Computed values

formula	symmetry	system	method	remark	result
α-cristobalite SiO2(101) at a hydroxyl coverage of 4.9 nm⁻² (one OH per silanol Si)	-	reaction O-NbF4* + H2O → O-NbF3(OH)* + HF (co-reactant's ligand exchange; following O-H* + NbF5 → O-NbF4* + HF; the grafted Nb is bonded to one O and one OH of the surface), A_cell = 1.63 nm²	transition-state theory on rev-vdW-DF2//r2SCAN+rVV10	r2SCAN+rVV10 missed its lab check on barriers; the products lie above the transition state	lg(r/s⁻¹) per vacant site for reaction from the gas phase at 200 °C and 1 Torr 1.9; lg(r/s⁻¹) per vacant site for reaction from the gas phase at 300 °C and 1 Torr 1.8; lg(r/s⁻¹) per vacant site for reaction from the gas phase at 400 °C and 1 Torr 1.8; log_10 k(100 °C) for barrier crossing by the adsorbed reactant (k in s⁻¹) 1.1; log_10 k(200 °C) for barrier crossing by the adsorbed reactant (k in s⁻¹) 3.4; log_10 k(300 °C) for barrier crossing by the adsorbed reactant (k in s⁻¹) 4.9
LiF	Fm-3m	in tension along [111], other stresses relaxed	DFT (r2SCAN)	past the first instability in r2SCAN	true tensile stress σ at ε = 47.5% 38.3 GPa; true tensile stress σ at ε = 50% 38.1 GPa; true tensile stress σ at ε = 52.5% 38.1 GPa; true tensile stress σ at ε = 55% 37.9 GPa; true tensile stress σ at ε = 57.5% 37.3 GPa
a Si dangling bond (backed by three Si) with N in place of the Si near the interface of Si2N2O on Si(001)	-	1.0 Å into the Si from interface 2	HISS	one site in one model; shallow levels aren't counted	energetically favored charge state with EF at the VBM of silicon 0.00 e; stable charge state with the Fermi level at the conduction band minimum of Si -1 e
protonolysis reaction Mo(NH2)Cl4(g) + NH3(g) → Mo(NH2)2Cl3(g) + HCl(g)	-	-	ωB97X-D3(BJ)	-	ΔS‡ (298 K, 1 bar, doublet path, vs. separated reactants) -155.6 J/(mol K); ZPE(TS) − ΣZPE(isolated reactants) for the doublet path -2.5 kJ mol⁻¹
Mo	Im-3m	ordered alloy with Pt on 1 of 16 Mo sites, neutral Mo15Pt cell of symmetry Pm-3m, in tension along [100], other stresses relaxed	DFT (r2SCAN)	-	strain perpendicular to both the pulling direction and [010] at 1% axial extension -0.3 %; strain perpendicular to both the pulling direction and [010] at 2.5% axial extension -0.7 %; strain perpendicular to both the pulling direction and [010] at 5% axial extension -1.4 %; strain perpendicular to both the pulling direction and [010] at 7.5% axial extension -2.2 %; strain perpendicular to both the pulling direction and [010] at 10% axial extension -2.9 %; strain perpendicular to both the pulling direction and [010] at 11.2% axial extension -3.4 %
rhombohedral perovskite lanthanum aluminate	-	substitutional vanadium on the Al site, total spin moment of 0 μB in the +2 charge state and 1 μB in the +1 charge state	DD-r2SCAN	such barriers missed their lab check, and real ones can be far lower	classical hole capture barrier at charge +1 from the configuration coordinate diagram 0.22 eV; Marcus barrier for valence-band hole capture by the +1 charge state 0.19 eV
amorphous 1:1:4 indium-gallium-zinc oxide	-	O atom (bonded to 1 Ga and 3 Zn; 3.57 Å from the defect) at interstitial H (charge +1; as a hydroxyl; nearest metals Zn at 2.3 Å, Ga at 2.6 Å, Ga at 2.7 Å, In at 2.9 Å and Zn at 2.9 Å)	LAK on r2SCAN geometries	such values missed their lab check; a learned potential made the glass; the sign means little, as η is near 1	¹⁷O quadrupole coupling constant (C_Q) 3.32 MHz
α-alumina	-	Tc_Al, charge +3, spin 1/2, about C1 symmetry, nucleus: Al with 6 O at 1.84 to 1.95 Å, 3.35 Å from the atom with the most spin	DD-PBE0 on HSE06 geometries	the isotropic part lacks core polarization	²⁷Al isotropic hyperfine coupling constant 7.64 MHz; ²⁷Al anisotropic hyperfine constant b (A∥ = a + 2b) 1.50 MHz
saddle point for the gas-phase InF3 + PH3 → In(PH2)F2 + HF protonolysis reaction	-	singlet-state reaction	ωB97X-D3(BJ)	-	imaginary frequency ν‡ (absolute value) 1098 cm⁻¹; q_Hirshfeld (first reactant fragment) -0.24 e
Cu (copper)	Fm-3m, cubic	randomly placed Ar atoms on Cu sites, 5.8 defects per 100 lattice sites, static lattice, directionally averaged	PBEsol + Kubo-Greenwood	the lattice partly rebuilt itself on relaxing; a cell changed shape, which a film might not allow	residual electrical resistivity 31.1 μΩ-cm; ratio of residual resistivity ρ0 to defect content 5.4 μΩ cm per % of sites
Mg diffusion along the Rh(111)/N-terminated TiN(111) coincidence interface	-	domain-matched at 16:13 surface unit cells, 13.9° twist, TiN carrying strains of -0.4% and -0.4%	DFT (r2SCAN)	this method missed its lab check; an idealized interface	segregation energy referenced to the solute's lowest-energy site in bulk Rh (negative values favor segregation) -1.13 eV
cubic yttrium oxide	-	Zr_Y-Vac_O, charge state -1, at the Y site coordinated by 6 O at 2.25–2.33 Å	DFT (r2SCAN)	such values missed their lab check, which had only other elements; the ground state's spin is unsure	initial-state Y 3d core-level shift ΔEB with respect to the perfect crystal for the atom at 4.0 Å from the defect centre -0.29 eV; initial-state Y 3d core-level shift ΔEB with respect to the perfect crystal for the atom at 4.5 Å from the defect centre -0.38 eV; initial-state Y 3d core-level shift ΔEB with respect to the perfect crystal for the atom at 4.6 Å from the defect centre -0.34 eV; initial-state Y 3d core-level shift ΔEB with respect to the perfect crystal for the atom at 4.8 Å from the defect centre -0.37 eV